Calculated properties

At the PBEsol level, Sc2ZnCoGa4 in Amm2 shows a formation energy of -0.5 eV/atom.
According to r2SCAN, Zr₅TeS₃ in Cm has a formation energy of -1.3 eV/atom.
According to r2SCAN+SOC, Sc₂Rh₄Pd₂B in I4/mmm has a volume per atom of 14 Å^3/atom.
At the r2SCAN level, Ga₄Se₃S₂ in C2/m shows a formation energy of -0.5 eV/atom.